Computed values

Pd$_3$PtSn$_4$ (Pm); MACE-MPA-0 (machine-learned potential); volume 20 Å³ per atom
MgAl$_2$Se$_4$ (I-42m); r2SCAN+D3(BJ) (remark: without LO-TO splitting); highest zone-center phonon 424 cm⁻¹